First-principles data

DFT (PBEsol) predicts that KBiSTe in P21/m has a hole mass (harmonic mean over directions) of 0.895 m_e.